Formula, System, Functional, Remark, Gas-phase electronic part of the Gibbs energy barrier at 25 °C [kJ/mol], Continuum solvation part of the Gibbs energy barrier at 25 °C [kJ/mol], Zero-point part of the Gibbs energy barrier at 25 °C [kJ/mol], Thermal enthalpy part of the Gibbs energy barrier at 25 °C [kJ/mol], Entropic (-TΔS) part of the Gibbs energy barrier at 25 °C [kJ/mol]
reaction of water with SiF3–CH(SiH3)2 (model compound for SiC or SiCO) that cleaves the Si–C linkage in aqueous solution, "associative pathway in pure water, 3 extra explicit H2O", ωB97M-V/SMD//B3LYP-D4, this method missed its lab check, 160.3, -58.3, -4.6, -1.5, 47.7
the aqueous cleavage of the Si-O bond of Si(OH)2-O in the ring Si(OH)2O(Si(OH)2O)3 (a cluster model of SiO2) by HF, "3 further explicit waters, etchant at 1 mol/L, associative path", ωB97M-V/SMD//B3LYP-D4, this method missed its lab check, -18.0, -0.6, 14.3, -3.4, 60.8
the aqueous cleavage of the W-O bond of WO2(OH)-OWO2OH (a cluster model of WO3) by water (helped by NH3), "3 further explicit waters, etchant at 1 mol/L, hydrolysis", ωB97M-V/SMD//B3LYP-D4, "this method missed its lab check; the metal has fewer neighbors than in many solids, so may react far more easily than its film; the metal may hold too few waters; ωB97M-V's barriers on metals are below measured ones; forms with a further bridge, which can be much lower, were left out", 93.4, -32.0, -6.8, -2.9, 3.4
aqueous cleavage of the Si-Si bond of SiH2(OH)-SiH2BH3⁻ (a cluster model of boron-doped silicon) by water, "model with 3 extra explicit waters, reacting directly in pure water without forming an adduct", ωB97M-V/SMD//B3LYP-D4, this method missed its lab check, 142.2, -24.7, 9.3, -6.7, 56.7
attack of H3PO4(aq) that breaks the Si–N bond of Si(OH)3-NH2 (a cluster representing silicon nitride), "3 extra explicit H2O, [etchant] = 1 M, associative pathway", ωB97M-V/SMD//B3LYP-D4, this method missed its lab check; ωB97M-V's Si-N barriers are far below those from measured etch rates, -22.7, 58.5, -9.0, 0.5, -1.0
Si–C bond cleavage by aqueous OH⁻ in the low-k organosilicate cluster model Si(CH3)2(OH)-CH3, "microsolvated by 3 additional H2O, c(etchant) = 1 mol/L, direct path without an adduct", ωB97M-V/SMD//B3LYP-D4, "this method missed its lab check; B3LYP-D4 and ωB97M-V disagree, so the saddle may be misplaced", 24.0, 69.6, 4.0, 3.3, 44.2
the aqueous oxidation of the Si-Si bond of Si(SiH3)2(OH)-SiH3 (a cluster model of silicon) by H2O2 with HCl, "3 further explicit waters, etchant at 1 mol/L, its parts already together, multistep oxidation", ωB97M-V/SMD//B3LYP-D4, this method missed its lab check, 73.7, -18.4, 2.2, -2.3, 60.5
aqueous cleavage of the Si-O bond of Si(OH)3-OSO2OH (a cluster model of SiO2 in sulfuric acid) by OH⁻, "3 extra explicit H2O, [etchant] = 1 M, associative pathway", ωB97M-V/SMD//B3LYP-D4, this method missed its lab check, 32.7, -2.9, -0.4, -7.8, 18.1
H3O⁺-mediated Ge–O bond hydrolysis in Ge(OH)F2–OGe(OH)3 (GeO2 cluster model) in aqueous solution, "3 extra explicit H2O, [etchant] = 1 M, associative pathway", ωB97M-V/SMD//B3LYP-D4, "this method missed its lab check; probably too high, as the hydronium must stay beside the bond", 65.3, -102.7, 21.1, -8.8, 77.5
aqueous Si–N cleavage of the Si(OH)3-NH2 cluster model of SiN_x with water as the reactant and NH3 as the promoter, "3 extra explicit H2O, [etchant] = 1 M, associative pathway", ωB97M-V/SMD//B3LYP-D4, this method missed its lab check; ωB97M-V's Si-N barriers are far below those from measured etch rates, 11.1, -27.1, 11.8, 0.6, 48.0
ethylenediamine-promoted Si–O bond hydrolysis of the SiO2 cluster model SiF3-OSiH3 in water, "3 extra explicit H2O, [etchant] = 1 M, associative pathway", ωB97M-V/SMD//B3LYP-D4, "this method missed its lab check; another path, with a much lower barrier, may be taken instead", 66.9, -31.6, -1.5, -2.9, 8.2
hydrolysis of the Zr–O bond in the ZrO2 cluster model Zr(OH)2F-OZr(OH)3 by H2O in aqueous solution, "hydrolysis in pure water, 3 additional explicit water molecules", ωB97M-V/SMD//B3LYP-D4, "this method missed its lab check; the metal has fewer neighbors than in many solids, so may react far more easily than its film; the metal may hold too few waters; ωB97M-V's barriers on metals are below measured ones; forms with a further bridge, which can be much lower, were left out", 49.9, 4.0, -1.0, -4.4, 8.5